First-principles data

| formula | space group | system | functional | remark | e²qQ/h (⁹¹Zr) [MHz] | asymmetry of the EFG tensor |
|---|---|---|---|---|---|---|
| monoclinic ZrO2 | P21/c | F on O's site next to interstitial F, charge -1, spin 1/2, on the O site with 3 Zr at a mean 2.09 Å, about C1 symmetry, nucleus: Zr with 7 O at 2.05 to 2.21 Å, 4.08 Å from the atom with the most spin | HSE06 | not checked against measurements | -22.9 | 0.39 |